Calculated properties

Calculations on the NiSiTh (110) surface (space group I41md) (thickness t = 10.0 Å) with r2SCAN yield a surface energy of 1.60 J m⁻².

With LDA, we obtain for the Cu2Sn3 (0001) surface (space group P63/mmc) (thickness t = 6.3 Å) (remark: doubtful: it includes the strain energy of another functional's geometry) a surface energy of 0.89 J m⁻².

With HSE06, we obtain for the CuGaHfPd (110) surface (space group F-43m) (thickness t = 8.8 Å) (remark: doubtful: it includes the strain energy of another functional's geometry) a surface energy of 1.66 J m⁻².

Calculations on the (10-10) surface of ScCoGe (space group P-62m) (11.0 Å film) with HSE06 (remark: doubtful: it includes the strain energy of another functional's geometry) yield a surface energy of 2.22 J m⁻².

Calculations on the (001) surface of CrRh2Te4 (space group C2/m) (11.8 Å film) with PBEsol yield a surface energy of 1.11 J m⁻².

With HSE06, we obtain for the (001) surface of Pb5SSe4 (space group I4/m) (12.1 Å film) (remark: doubtful: it includes the strain energy of another functional's geometry) a surface energy of 0.14 J m⁻².

Calculations on the (100) surface of TiRh5 (space group Cmmm) (7.6 Å film) with r2SCAN+D3(BJ) yield a surface energy of 3.18 J m⁻².

Calculations on the Au3InSn (100) surface (space group Pmmn) (thickness t = 5.5 Å) with PBEsol yield a surface energy of 0.72 J m⁻².

With r2SCAN, we obtain for the GaIn2Zr (100) surface (space group I4/mmm) (thickness t = 4.1 Å) a surface energy of 1.31 J m⁻².

With r2SCAN+SOC, we obtain for the BPtV (001) surface (space group Cmcm) (thickness t = 4.4 Å) (remark: doubtful: it includes the strain energy of another functional's geometry) a surface energy of 2.97 J m⁻².

With SevenNet-l3i5 (machine-learned potential), we obtain for the InMgSr3 (001) surface (space group Cmcm) (thickness t = 8.7 Å) a surface energy of 0.24 J m⁻².

Calculations on the Ca3HfN6Zr2 (100) surface (space group C2/m) (thickness t = 7.0 Å) with HSE06 yield a surface energy of 1.02 J m⁻².